Simulation summary

r2SCAN+rVV10 predicts that Cs3As2Cl9 (space group P-3m1) has a formation energy of -1.61 eV per atom.